- the aqueous cleavage of the Ge-O bond of GeH2(SiH3)-OH (a cluster model of SiGe) by H2O2 (keeping its O-O bond), 3 further explicit waters, etchant at 1 mol/L, associative path: PBE0-D3(BJ)/SMD//B3LYP-D4 (remark: this method missed its lab check) largest free energy barrier at 25 °C measured from the reactants or any preceding minimum 85.0 kJ mol⁻¹, log10 of the per-bond transition state theory rate in s⁻¹ at 25 °C in 1 M etchant -2.1
- aqueous cleavage of the Hf-O bond of Hf(OH)3-OTi(OH)3 (a cluster model of doped or mixed HfO2) by acid hydrolysis with H3O⁺, 1 M etchant, +3 explicit H2O, hydrolytic cleavage: ωB97M-V/SMD//B3LYP-D4 (remark: this method missed its lab check; the metal has fewer neighbors than in many solids, so may react far more easily than its film; the metal may hold too few waters; ωB97M-V's barriers on metals are below measured ones; forms with a further bridge, which can be much lower, were left out) largest free energy barrier at 25 °C measured from the reactants or any preceding minimum 75.7 kJ mol⁻¹, log10 of the per-bond transition state theory rate in s⁻¹ at 25 °C in 1 M etchant -0.5
- breaking of the Si-Ge bond in a cluster model of SiGe, SiH(GeH3)(OH)-GeH3, on reaction with F⁻ in the aqueous phase, 3 added explicit waters, c(etchant) = 1 mol/L, along the associative path: ωB97M-V/SMD//B3LYP-D4 (remark: this method missed its lab check; ωB97M-V's barriers for Ge and SiGe are far above those from measured etch rates) largest free energy barrier at 25 °C measured from the reactants or any preceding minimum 37.3 kJ mol⁻¹, log10 of the per-bond transition state theory rate in s⁻¹ at 25 °C in 1 M etchant 6.3, log10 k_Eyring (second order, per bond, k in L mol⁻¹ s⁻¹, dilute limit, 25 °C) 6.3
- the aqueous cleavage of the Si-Si bond of Si(OH)F2-SiH3 (a cluster model of silicon) by OH⁻, 3 further explicit waters, etchant at 1 mol/L, associative path: LC-ωPBE-D3(BJ)/SMD//B3LYP-D4 (remark: this method missed its lab check) largest free energy barrier at 25 °C measured from the reactants or any preceding minimum 65.4 kJ mol⁻¹, log10 of the per-bond transition state theory rate in s⁻¹ at 25 °C in 1 M etchant 1.3
- the aqueous cleavage of the Si-N bond of Si(NHSiH3)3-NH2 (a cluster model of silicon nitride) by HO2⁻ (keeping its O-O bond), 3 further explicit waters, etchant at 1 mol/L, an alternative to the lowest path found, associative path: r2SCAN-D4/SMD//B3LYP-D4 (remark: this method missed its lab check; ωB97M-V's Si-N barriers are far below those from measured etch rates) largest free energy barrier at 25 °C measured from the reactants or any preceding minimum 36.7 kJ mol⁻¹
- Al–O bond cleavage in AlF2(H2O)-OAl(OH)2(H2O) (a cluster model of Al2O3) by HF in aqueous solution, 3 additional explicit H₂O, etchant at 1 mol L⁻¹, path starting with binding of the new group at the metal center: ωB97M-V/SMD//B3LYP-D4 (remark: this method missed its lab check; the metal has fewer neighbors than in many solids, so may react far more easily than its film; the metal may hold too few waters; ωB97M-V's barriers on metals are below measured ones; forms with a further bridge, which can be much lower, were left out) largest free energy barrier at 25 °C measured from the reactants or any preceding minimum 26.6 kJ mol⁻¹, log10 of the per-bond transition state theory rate in s⁻¹ at 25 °C in 1 M etchant 8.1
- aqueous Si–N bond cleavage by HF2⁻ at a SiH-NH corner site of the Si4(NH)6 cage model of silicon nitride (other corners H-terminated), 3 added explicit waters, c(etchant) = 1 mol/L, along the associative path: r2SCAN-D4/SMD//B3LYP-D4 (remark: this method missed its lab check; ωB97M-V's Si-N barriers are far below those from measured etch rates) largest free energy barrier at 25 °C measured from the reactants or any preceding minimum 29.0 kJ mol⁻¹, log10 of the per-bond transition state theory rate in s⁻¹ at 25 °C in 1 M etchant 7.7
- Si-N cleavage reaction in silicon nitride wet etching by aqueous HF2⁻ (model cluster Si(NH2)2F-NHSiH3), 1 M etchant, 4 more waters treated explicitly, associative channel, distinct from the lowest-lying path found: PBE0-D3(BJ)/SMD//B3LYP-D4 (remark: this method missed its lab check; ωB97M-V's Si-N barriers are far below those from measured etch rates) largest free energy barrier at 25 °C measured from the reactants or any preceding minimum 48.0 kJ mol⁻¹